DFT results

At the r2SCAN+rVV10 level, 2D SnS (monolayer, SnS prototype) (initialized with a polar distortion and relaxed) (remark: not checked against measurements) shows a lattice period along the armchair axis of 4.336 Å, an in-plane lattice constant along zigzag of 3.965 Å, a thickness measured from the bottom atomic plane to the top atomic plane of 2.97 Å, a ferroelectric displacement of the metal atoms in the armchair direction of 0.427 Å, an in-plane polarization P_2D of 343 pC/m and a metal-ion effective charge averaged over its polar off-centering of 4.3 e.